Simulation summary

| formula | space group | method | remark | result |
|---|---|---|---|---|
| BaSrAu2Si4P6 | Pm | PBEsol | - | harmonic mean of the directional hole effective masses 0.409 m_0; polycrystalline shear modulus in the Voigt-Reuss-Hill approximation 21.60 GPa; Young's modulus (Voigt–Reuss–Hill average) 55.55 GPa; maximum zone-centre phonon frequency ω_max of the modelled cell 497.6 1/cm; mixing enthalpy with respect to P21/m BaAuSi2P3 and P21/m SrAuSi2P3 1.949 meV atom⁻¹; ν_H 0.286 |
| Tl2ZnSiSe4 | I-42m | SOGGA11 | doubtful: it relaxed to a cell whose proportions differ from the given one's by over 8% | harmonic mean of the directional hole effective masses 3.702 m_0 |
| Ca3BaO4 | P63/mmc | r2SCAN | - | harmonic mean of the directional hole effective masses 0.734 m_0 |
| VCu3S3Se | R3m | vdW-DF3-opt1 | - | harmonic mean of the directional hole effective masses 0.625 m_0 |
| Al4P2BiSb | P-4m2 | PBEsol | doubtful: the gap is so narrow that the bands may be inverted | harmonic mean of the directional hole effective masses 0.187 m_0 |
| Mg5SSe4 | Immm | r2SCAN | - | harmonic mean of the directional hole effective masses 0.604 m_0 |
| HfGaInMgO6 | R3 | PBEsol | - | harmonic mean of the directional hole effective masses 2.407 m_0; polycrystalline shear modulus in the Voigt-Reuss-Hill approximation 72.65 GPa; Young's modulus (Voigt–Reuss–Hill average) 191.3 GPa; elastic stiffness constant C11 291.3 GPa; elastic stiffness constant C12 145.9 GPa; elastic stiffness constant C13 109.8 GPa |
| GePbSi3C4Sn | P1 | PBEsol | - | harmonic mean of the directional hole effective masses 0.317 m_0; polycrystalline shear modulus in the Voigt-Reuss-Hill approximation 97.75 GPa; Young's modulus (Voigt–Reuss–Hill average) 238.3 GPa; maximum zone-centre phonon frequency ω_max of the modelled cell 775.0 1/cm; mixing enthalpy with respect to I-4 GeSi4C4Sn and I-4 GePb4C4Sn 19.67 meV atom⁻¹; ν_H 0.219 |
| MgMn3OTe3 | C2 | r2SCAN | - | harmonic mean of the directional hole effective masses 0.582 m_0; maximum zone-centre phonon frequency ω_max of the modelled cell 415.5 1/cm; highest spin magnetic moment among all atomic sites 4.374 μ_B |
| Ba3SiSe2S2O | Cm | r2SCAN | doubtful | harmonic mean of the directional hole effective masses 0.793 m_0 |
| LaFrS2 | P63/mmc | SCAN+rVV10 | - | harmonic mean of the directional hole effective masses 1.001 m_0 |
| RbNaLi2Te2 | P4mm | optB88-vdW | doubtful | harmonic mean of the directional hole effective masses 0.775 m_0 |